Nb2Ir2InSb (space group I-42d, #122) was studied in r2SCAN, where its bulk-to-shear modulus ratio equals 2.47, its speed of sound (longitudinal) equals 5.02 km s⁻¹, its S-wave velocity VS equals 2.58 km s⁻¹, its mean sound speed equals 2.89 km s⁻¹, its characteristic Debye temperature Θ equals 317 K and its theoretical minimum κL equals 0.77 W/mK.
Within r2SCAN, Ca(BF4)2 (space group C2/m) is found to have a minimum boron–fluorine bond distance d_min of 1.36 angstrom and a minimum calcium–fluorine bond distance d_min of 2.26 angstrom.
Cs3Ca2MgCl9 (space group P-3m1, #164) was studied in r2SCAN+rVV10, where its hole effective mass in the ab plane equals 2.3 m₀ and its hole mass parallel to the c-axis equals 2.4 m₀.
Na3Er2PuS6 (space group C2/m, #12) was studied in r2SCAN, where its formation enthalpy equals -2.08 eV per atom.